First-principles data

r2SCAN on HSE06 geometries run on α-alumina, Sb_Al, q = -1, S = 1/2, approximately C3 symmetry finished: N↑ − N↓ summed over all Al atoms = 0.04 electrons, N↑ − N↓ summed over all O atoms = 0.43 electrons, N↑ − N↓ summed over all Sb atoms = 0.54 electrons